DFT results

Task: estimate the GGA-PBEsol result for the (100) surface of LaRh2B2N (space group I4/mmm) (3.9 Å film) (remark: doubtful).
Answer: density of states within about 0.2 eV of the Fermi level 0.300 states/eV per atom

Q: What does GGA-PBEsol give for LaInO (100) (space group No. 129) (6.1 Å thin film) (remark: doubtful)?
A: The density of states within about 0.2 eV of the Fermi level is 0.608 states/eV per atom.

Task: estimate the r²SCAN result for Au₄Ag₃In₂ (001) (space group No. 12) (8.4 Å thin film).
Answer: density of states within about 0.2 eV of the Fermi level 0.354 states/eV per atom

Task: estimate the BEEF-vdW result for Ta₅Mo₄Ni (110) (space group No. 123) (9.0 Å thin film).
Answer: density of states within about 0.2 eV of the Fermi level 0.844 states/eV per atom

Task: estimate the SOGGA result for L21 NbCo₂Al (110) (6.3 Å thin film).
Answer: density of states within about 0.2 eV of the Fermi level 0.845 states/eV per atom, spin polarisation near the Fermi level -3.00 % and largest spin moment on one atom 0.297 μB

Q: What does HSEsol give for AuIn₂Sn₂Sb (112̄0) (space group No. 166) (10.8 Å thin film) (remark: doubtful)?
A: The density of states within about 0.2 eV of the Fermi level is 0.446 states/eV per atom.

Task: estimate the HSE result for Ta₂Nb₅ (110) (space group No. 139) (6.9 Å thin film).
Answer: density of states within about 0.2 eV of the Fermi level 0.890 states/eV per atom

Task: estimate the r²SCAN result for TaV₂Ru (110) (space group No. 216) (4.3 Å thin film) (remark: doubtful).
Answer: density of states within about 0.2 eV of the Fermi level 0.970 states/eV per atom

Task: estimate the r²SCAN result for La₂Ru₂Al (100) (space group No. 71) (6.0 Å thin film) (remark: doubtful).
Answer: density of states within about 0.2 eV of the Fermi level 0.631 states/eV per atom

Q: What does GGA-PBEsol give for Hf₃NbN₄ (112̄0) (space group No. 166) (4.7 Å thin film)?
A: The density of states within about 0.2 eV of the Fermi level is 0.645 states/eV per atom.

Q: What does r²SCAN give for Hf₂ZrN₂ (112̄0) (space group No. 160) (11.2 Å thin film)?
A: The density of states within about 0.2 eV of the Fermi level is 0.528 states/eV per atom.

Task: estimate the HSEsol result for SrMg₅In₂ (010) (space group No. 71) (4.3 Å thin film) (remark: doubtful).
Answer: density of states within about 0.2 eV of the Fermi level 0.507 states/eV per atom

Task: estimate the optB88-vdW result for the (110) surface of CaYAuSn (space group F-43m) (12.9 Å film).
Answer: density of states within about 0.2 eV of the Fermi level 0.391 states/eV per atom

Q: What does r2SCAN+SOC give for the (010) surface of Zr2Pt2Ga (space group C2/c) (8.4 Å film)?
A: The density of states within about 0.2 eV of the Fermi level is 0.775 states/eV per atom.

Task: estimate the r²SCAN result for Mg₂AuAg (space group No. 225).
Answer: density of states within about 0.2 eV of the Fermi level 0.259 states/eV per atom and mean Fermi velocity 13.16 10⁵ m/s

Task: estimate the r²SCAN result for Ta₂NbRu₃ (space group No. 123).
Answer: density of states within about 0.2 eV of the Fermi level 0.629 states/eV per atom

Task: estimate the optB88-vdW result for Y₂IrGe (space group No. 11).
Answer: density of states within about 0.2 eV of the Fermi level 0.757 states/eV per atom

Task: estimate the HSE result for Ni₄Cu₃ (100) (space group No. 139) (3.7 Å thin film).
Answer: density of states within about 0.2 eV of the Fermi level 0.290 states/eV per atom, spin polarisation near the Fermi level -13.66 % and largest spin moment on one atom 1.136 μB

Q: What does r²SCAN give for the (110) surface of AuCu (space group Pm-3m) (6.5 Å film) (remark: doubtful)?
A: The density of states within about 0.2 eV of the Fermi level is 0.292 states/eV per atom.

Task: estimate the GGA-PBEsol result for the (10-10) surface of La3RhIn3Sn2 (space group P-62m) (13.3 Å film).
Answer: density of states within about 0.2 eV of the Fermi level 0.602 states/eV per atom

Q: What does HSE give for Au₃Cu (space group No. 194)?
A: The density of states within about 0.2 eV of the Fermi level is 0.234 states/eV per atom.

Task: estimate the GGA-PBEsol result for the (001) surface of YNi4Sn6 (space group I-42m) (4.6 Å film).
Answer: density of states within about 0.2 eV of the Fermi level 0.877 states/eV per atom

Task: estimate the BEEF-vdW result for Ti₄Rh₅Al (110) (space group No. 123) (8.2 Å thin film).
Answer: density of states within about 0.2 eV of the Fermi level 0.996 states/eV per atom

Task: estimate the MS-B86bl result for ZrIn₃ (100) (space group No. 139) (4.2 Å thin film).
Answer: density of states within about 0.2 eV of the Fermi level 0.888 states/eV per atom

Q: What does mBEEF give for Nb2W3Mo4 (space group P-3m1)?
A: The density of states within about 0.2 eV of the Fermi level is 0.472 states/eV per atom.

Q: What does MS0 give for Ni₅GaSe₂ (space group No. 139)?
A: The density of states within about 0.2 eV of the Fermi level is 0.479 states/eV per atom.

Q: What does r²SCAN give for W₄Mo₄Cr (010) (space group No. 69) (4.7 Å thin film)?
A: The density of states within about 0.2 eV of the Fermi level is 0.845 states/eV per atom.

Task: estimate the HSE result for the (100) surface of SrCuIn3 (space group I4mm) (4.5 Å film).
Answer: density of states within about 0.2 eV of the Fermi level 0.680 states/eV per atom

Task: estimate the vdW-DF3-opt2 result for the (010) surface of Nb2WRuO8 (space group Cmmm) (6.9 Å film).
Answer: density of states within about 0.2 eV of the Fermi level 0.483 states/eV per atom

Task: estimate the r²SCAN result for La₃FeGa₃Ge₂ (space group No. 189).
Answer: density of states within about 0.2 eV of the Fermi level 0.431 states/eV per atom

Q: What does HSE give for Sc₂NiGa (110) (space group No. 123) (4.5 Å thin film)?
A: The density of states within about 0.2 eV of the Fermi level is 0.881 states/eV per atom.

Q: What does r²SCAN give for a (100)-oriented slab of WMoCr (film thickness ~9 Å, plane indexed on the ordered lattice, V replacing the outermost Cr atoms)?
A: The density of states within about 0.2 eV of the Fermi level is 0.932 states/eV per atom.